DFT results

With rev-vdW-DF2, we obtain for MoWSeSTe₂ [No. 156] (+1.6% uniaxial strain along [11-20]) a mean transverse strain of -0.307 %. With DFT (PBEsol), we obtain for GaInNAs [No. 156] (+1.2% uniaxial strain along [1-100]) a mean transverse strain of -0.340 %. With DFT (PBE), we obtain for Ni₈CoFe₂Mn [No. 123] (-3% uniaxial strain along [001]) a mean transverse strain of 1.178 %. Calculations on SnSeTe [P3m1] (-2.25% uniaxial strain along [1-100]) with PBE+D3(BJ) yield a mean transverse strain of 0.891 %.